Computed values

[GFN1-xTB (tight binding)] ordered Ge0.3Si0.7 (C2, monoclinic), P_{Ge} defect (site 1 of 2), 1 of 9 replaced: calculated maximum gap around the Fermi energy = 0.444 eV, calculated highest occupied to lowest unoccupied eigenvalue gap = 0.000 eV [measured: Ge0.3Si0.7 (alloy, amorphous): optical gap 1.5 eV (film, hydrogenated amorphous alloy)]
[PBE] Y3Si2I (P-3m1), (11-20) surface, 8.3 Å film: calculated bandgap = 0.00 eV